Calculated properties

Q: What does r2SCAN meta-GGA give for Fe<sub>4</sub>N<sub>3</sub> in Pm-3m, No. 221?
A: The energy of formation is 0.06 eV per atom.

Q: What does AFQMC on cohesion (against r2SCAN) give for TlAgF6 in P-1?
A: The correction by AFQMC to the cohesive energy is -0.15 eV per atom.

Q: What does r2SCAN meta-GGA give for RhFe<sub>7</sub>N<sub>2</sub> in Fm-3m, No. 225?
A: The energy of formation is -0.10 eV per atom.

Q: What does r2SCAN+rVV10 give for Zn<sub>3</sub>Cs<sub>2</sub>TeS<sub>3</sub> in Cc, No. 9?
A: The volume is 27.4 Å³ per atom.